Calculated properties

r²SCAN gives WNi4Pt3 intermetallic (C2/m) a nearest neighbours (Ni–Pt) of 2.57 Å and a nearest neighbours (W–Ni) of 2.59 Å.
r2SCAN+rVV10 predicts that potassium thallium copper chloride (K2TlCuCl5) (P4/mmm) has a nearest neighbours (Cu–Cl) of 2.33 Å, a nearest neighbours (Tl–Cl) of 2.97 Å and a nearest neighbours (K–Cl) of 3.20 Å.
r2SCAN+rVV10 gives AlPoAt (P21/c) a nearest neighbours (Al–At) of 2.63 Å and a nearest neighbours (Al–Po) of 2.75 Å.
r²SCAN gives Cm3ReN6 (Cmc21) a nearest neighbours (Re–N) of 1.81 Å and a nearest neighbours (Cm–N) of 2.24 Å.